DFT results

* Ba4BiSe2 (space group I41/amd), I substituting for Se, 1 in 8: r2SCAN+SOC DOS near EF (about ±0.4 eV) 0.667 states/eV per atom